r2SCAN meta-GGA run on LiHf3N4 [I4/mmm, tetragonal] finished: current spin polarisation (positive for majority spin) = 0.00 %, minimum plasma frequency over all directions = 4.13 eV, maximum plasma frequency over all directions = 5.40 eV, product of bulk resistivity and electron mean free path = 18.0 10⁻¹⁶ Ω m², ρλ along the best axis = 16.1 10⁻¹⁶ Ω m², ρ_0λ along the worst transport axis = 23.4 10⁻¹⁶ Ω m²
r2SCAN meta-GGA run on Li2Ca2Ta3O10 [I4/mmm, tetragonal] finished: current spin polarisation (positive for majority spin) = 0.00 %, minimum plasma frequency over all directions = 0.19 eV, maximum plasma frequency over all directions = 3.09 eV, product of bulk resistivity and electron mean free path = 42.9 10⁻¹⁶ Ω m², ρλ along the best axis = 29.0 10⁻¹⁶ Ω m², rms electron velocity at the Fermi level = 4.33 10⁵ m/s
r2SCAN meta-GGA run on TiW3 [Immm, orthorhombic] finished: current spin polarisation (positive for majority spin) = 0.00 %, minimum plasma frequency over all directions = 4.84 eV, maximum plasma frequency over all directions = 6.28 eV, product of bulk resistivity and electron mean free path = 8.9 10⁻¹⁶ Ω m², ρλ along the best axis = 7.6 10⁻¹⁶ Ω m², ρ_0λ along the worst transport axis = 11.7 10⁻¹⁶ Ω m²
r2SCAN+rVV10 run on Mg6GaGe2 [Immm, orthorhombic] finished: current spin polarisation (positive for majority spin) = 0.00 %, rms electron velocity at the Fermi level = 6.02 10⁵ m/s, minimum plasma frequency over all directions = 3.14 eV, product of bulk resistivity and electron mean free path = 28.5 10⁻¹⁶ Ω m², ρλ along the best axis = 24.7 10⁻¹⁶ Ω m², ρ_0λ along the worst transport axis = 31.5 10⁻¹⁶ Ω m²